We ran r²SCAN+rVV10 on the etch step (*Si)SiI3 → *SiI + SiI2(g) (SiI2 leaving) on H-Si(111) surface with each top Si atom singly terminated (1.15 nm² supercell) (remark: so low a frequency is only rough) and found that its lower bound on the transition state's imaginary frequency is 93 cm-1.
When the etch step (*Ge)2SiF2 + HF(g) + H2O(g) → (*Ge)SiF3 + *GeH + H2O(g) (HF breaking the Si-Ge back bond, with H2O as the proton's relay; once the site has reacted with 1 HF) on (100)-(2×1) Si0.5Ge0.5 with one H on each dimer atom (one Si at the site coordinated before the step to F at 1.60 and 1.60 Å and Ge at 2.37 and 2.37 Å, 1.22 nm² simulation cell) is calculated with r²SCAN+rVV10 (remark: one random arrangement of the alloy; the saddle covers only a later part of the step), the lower bound on the transition state's imaginary frequency is 80 cm-1.
When the etch step (*O)3SiCl + HF(g) + H2O(g) → (*O)3SiF + HCl(g) + H2O(g) (HF replacing Cl, with H2O as the proton's relay) on α-cristobalite SiO2(101) surface with a coverage of 4.9 Cl/nm² (1.63 nm² supercell) is calculated with r²SCAN+rVV10 (remark: so low a frequency is only rough), the lower bound on the transition state's imaginary frequency is 38 cm-1.
When the etch step (*N)2(*NH)Ti(NH2) + HCl(g) → (*N)2(*NH)TiCl + NH3(g) (HCl replacing NH2; Ti in place of the reacting Si atom) on β-Si3N4(0001) with a mixed termination of 6.0 NH2 nm⁻² and 6.0 NH nm⁻² (1.50 nm² supercell) is calculated with r²SCAN+rVV10 (remark: the saddle covers only a later part of the step; so low a frequency is only rough), the lower bound on the transition state's imaginary frequency is 69 cm-1.